compound, space group, functional, remark, result
Mg4Co2NiZn, R-3m, GGA-PBEsol, -, elastic constant C13 36.70 GPa; elastic constant C33 198.8 GPa; elastic constant C44 27.60 GPa; maximum site-projected spin moment 0.165 μ_B; ν (Hill average) 0.370; polycrystalline longitudinal elastic wave velocity v_l 5.018 km s⁻¹
VNiSi, P-62m, HSE06, not the ground state, ν (Hill average) 0.238; polycrystalline longitudinal elastic wave velocity v_l 7.489 km s⁻¹; transverse sound velocity v_t of the polycrystalline aggregate 4.391 km s⁻¹; θ_D from the mean sound velocity 630.0 K